Simulation summary

[DFT-PBEsol] tetragonal VWGeSi₃ in P4mm: elastic constant C33 = 438.8 GPa, elastic constant C44 = 199.9 GPa, Drude plasma energy (mean over directions) = 3.340 eV, Drude plasma energy (in the basal plane) = 3.818 eV, Drude plasma energy (along c) = 2.074 eV, resistivity times mean free path, ρλ (mean over directions) = 20.57 10⁻¹⁶ Ω m²
[DFT (LDA)] AlTi₂C MAX phase, +1% biaxial strain in the (0001) plane: density of states within about 0.2 eV of the Fermi level = 0.326 states/eV per atom, energy relative to the unstrained cell = 2.758 meV/atom, mean in-plane stress, positive in tension = 3.489 GPa
[DFT-PBEsol] tetragonal Ag-Cu-Sn compound Ag₂CuSn in I4̄m2: bulk modulus = 107 GPa
[PET-MAD-S 1.6 (machine-learned potential)] W2GeSi3 in P4mm: shear modulus (Hill average) = 166.5 GPa, Young's modulus (Hill average) = 387.2 GPa, elastic constant C11 = 356.4 GPa, elastic constant C12 = 109.4 GPa, elastic constant C13 = 84.80 GPa, elastic constant C33 = 456.2 GPa